Calculated properties

Formula & Space group & Theory & Remark & Mixing enthalpy with respect to P63/mmc ScS and P63/mmc ScSe [meV atom⁻¹] \\
\hline
hexagonal Sc$_{6}$Se$_{5}$S & P-62m & WC & doubtful: it includes the strain energy of another functional's geometry & 5.435 \\